When LiTlZrBr$_{6}$ [P$\bar{3}$1c] is calculated with r2SCAN+rVV10, the mean Bader basin volume V$_{Bader}$ of Li is 3.8 Å³, the mean Bader basin volume V$_{Bader}$ of Tl is 32.2 Å³, the mean Bader basin volume V$_{Bader}$ of Zr is 12.8 Å³ and the mean Bader basin volume V$_{Bader}$ of Br is 39.2 Å³. We ran DFT (r2SCAN) on LaRu$_{2}$Ga$_{2}$C [P4/mmm] and found that its mean Bader basin volume V$_{Bader}$ of La is 21.0 Å³, its mean Bader basin volume V$_{Bader}$ of Ru is 16.5 Å³, its mean Bader basin volume V$_{Bader}$ of Ga is 16.3 Å³ and its mean Bader basin volume V$_{Bader}$ of C is 9.9 Å³. When Rh$_{2}$PtGa$_{3}$ [P$\bar{3}$m1] is calculated with DFT (r2SCAN), the mean Bader basin volume V$_{Bader}$ of Rh is 16.3 Å³, the mean Bader basin volume V$_{Bader}$ of Pt is 18.8 Å³ and the mean Bader basin volume V$_{Bader}$ of Ga is 10.8 Å³. When C8H10CdClN5O2S2 [P21, No. 4] is calculated with r2SCAN+rVV10, the mean Bader basin volume V$_{Bader}$ of Cd is 15.3 Å³, the mean Bader basin volume V$_{Bader}$ of C is 8.5 Å³, the mean Bader basin volume V$_{Bader}$ of O is 16.1 Å³, the mean Bader basin volume V$_{Bader}$ of N is 14.6 Å³, the mean Bader basin volume V$_{Bader}$ of H is 4.3 Å³ and the mean Bader basin volume V$_{Bader}$ of S is 24.1 Å³. We ran r2SCAN+rVV10 on RbInBr2 [P4/mmm] and found that its mean Bader basin volume V$_{Bader}$ of Rb is 28.1 Å³, its mean Bader basin volume V$_{Bader}$ of In is 33.6 Å³ and its mean Bader basin volume V$_{Bader}$ of Br is 43.8 Å³. We ran r2SCAN+rVV10 on CsNaGa2Cl8 [R-3] and found that its mean Bader basin volume V$_{Bader}$ of Cs is 36.8 Å³, its mean Bader basin volume V$_{Bader}$ of Na is 9.3 Å³, its mean Bader basin volume V$_{Bader}$ of Ga is 10.9 Å³ and its mean Bader basin volume V$_{Bader}$ of Cl is 32.7 Å³. When Cs$_{2}$MnSnBr$_{6}$ [Fm$\bar{3}$m] is calculated with r2SCAN+U+rVV10, the mean Bader basin volume V$_{Bader}$ of Cs is 40.3 Å³, the mean Bader basin volume V$_{Bader}$ of Mn is 12.1 Å³, the mean Bader basin volume V$_{Bader}$ of Sn is 21.9 Å³ and the mean Bader basin volume V$_{Bader}$ of Br is 38.6 Å³. When MgCdS$_{2}$ [P4/mmm] is calculated with DFT (r2SCAN), the mean Bader basin volume V$_{Bader}$ of Mg is 6.1 Å³, the mean Bader basin volume V$_{Bader}$ of Cd is 15.6 Å³ and the mean Bader basin volume V$_{Bader}$ of S is 27.4 Å³. We ran DFT (r2SCAN) on K$_{2}$AgAuO$_{4}$ [Amm2] and found that its mean Bader basin volume V$_{Bader}$ of K is 20.0 Å³, its mean Bader basin volume V$_{Bader}$ of Ag is 19.4 Å³, its mean Bader basin volume V$_{Bader}$ of Au is 22.3 Å³ and its mean Bader basin volume V$_{Bader}$ of O is 16.5 Å³. When ScMnAl$_{5}$ [P4/mmm] is calculated with DFT (r2SCAN), the mean Bader basin volume V$_{Bader}$ of Sc is 11.5 Å³, the mean Bader basin volume V$_{Bader}$ of Mn is 25.0 Å³ and the mean Bader basin volume V$_{Bader}$ of Al is 16.4 Å³. When HfMnFeAl [F$\bar{4}$3m] is calculated with DFT (r2SCAN), the mean Bader basin volume V$_{Bader}$ of Hf is 14.4 Å³, the mean Bader basin volume V$_{Bader}$ of Mn is 16.1 Å³, the mean Bader basin volume V$_{Bader}$ of Fe is 17.3 Å³ and the mean Bader basin volume V$_{Bader}$ of Al is 11.8 Å³. When La$_{3}$Rh$_{4}$In$_{7}$ [C2/m] is calculated with DFT (r2SCAN), the mean Bader basin volume V$_{Bader}$ of La is 22.7 Å³, the mean Bader basin volume V$_{Bader}$ of Rh is 23.8 Å³ and the mean Bader basin volume V$_{Bader}$ of In is 22.0 Å³. We ran DFT (r2SCAN) on hexagonal close-packed lanthanum and found that its mean Bader basin volume V$_{Bader}$ of La is 38.0 Å³. When CoH$_{2}$Br$_{2}$ [C2/m] is calculated with r2SCAN+U+rVV10, the mean Bader basin volume V$_{Bader}$ of Co is 11.4 Å³, the mean Bader basin volume V$_{Bader}$ of H is 10.0 Å³ and the mean Bader basin volume V$_{Bader}$ of Br is 32.7 Å³. We ran DFT (r2SCAN) on HfZrC [P3m1] and found that its mean Bader basin volume V$_{Bader}$ of Hf is 19.3 Å³, its mean Bader basin volume V$_{Bader}$ of Zr is 17.2 Å³ and its mean Bader basin volume V$_{Bader}$ of C is 14.4 Å³. We ran DFT (r2SCAN) on LaCo2Sb2 [P4/nmm] and found that its mean Bader basin volume V$_{Bader}$ of La is 21.7 Å³, its mean Bader basin volume V$_{Bader}$ of Co is 15.2 Å³ and its mean Bader basin volume V$_{Bader}$ of Sb is 23.8 Å³. When Ca$_{2}$TiTaN$_{4}$ [P2/m] is calculated with DFT (r2SCAN), the mean Bader basin volume V$_{Bader}$ of Ca is 11.1 Å³, the mean Bader basin volume V$_{Bader}$ of Ti is 8.0 Å³, the mean Bader basin volume V$_{Bader}$ of Ta is 10.3 Å³ and the mean Bader basin volume V$_{Bader}$ of N is 13.4 Å³. When Mg2Al5 [C2/c] is calculated with DFT (r2SCAN), the mean Bader basin volume V$_{Bader}$ of Mg is 6.3 Å³ and the mean Bader basin volume V$_{Bader}$ of Al is 22.1 Å³. When Rb2Ac2HfS6 [C2/m] is calculated with r2SCAN+rVV10, the mean Bader basin volume V$_{Bader}$ of Rb is 29.4 Å³, the mean Bader basin volume V$_{Bader}$ of Ac is 25.1 Å³, the mean Bader basin volume V$_{Bader}$ of Hf is 12.7 Å³ and the mean Bader basin volume V$_{Bader}$ of S is 35.2 Å³. When Hf$_{3}$Pd$_{5}$ [P4/mmm] is calculated with DFT (r2SCAN), the mean Bader basin volume V$_{Bader}$ of Hf is 13.2 Å³ and the mean Bader basin volume V$_{Bader}$ of Pd is 19.5 Å³. We ran DFT (r2SCAN) on CoCu$_{2}$Al$_{3}$ [P4/mmm] and found that its mean Bader basin volume V$_{Bader}$ of Co is 18.9 Å³, its mean Bader basin volume V$_{Bader}$ of Cu is 17.5 Å³ and its mean Bader basin volume V$_{Bader}$ of Al is 6.8 Å³. We ran DFT (r2SCAN) on La3Ni8Al [R3m] and found that its mean Bader basin volume V$_{Bader}$ of La is 19.1 Å³, its mean Bader basin volume V$_{Bader}$ of Ni is 14.1 Å³ and its mean Bader basin volume V$_{Bader}$ of Al is 13.3 Å³. When Ba2PdAg3 [Fmmm] is calculated with DFT (r2SCAN), the mean Bader basin volume V$_{Bader}$ of Ba is 28.2 Å³, the mean Bader basin volume V$_{Bader}$ of Pd is 29.9 Å³ and the mean Bader basin volume V$_{Bader}$ of Ag is 28.6 Å³. We ran DFT (r2SCAN) on LaNi$_{2}$Sn$_{2}$ [I4/mmm] and found that its mean Bader basin volume V$_{Bader}$ of La is 23.1 Å³, its mean Bader basin volume V$_{Bader}$ of Ni is 16.4 Å³ and its mean Bader basin volume V$_{Bader}$ of Sn is 24.0 Å³.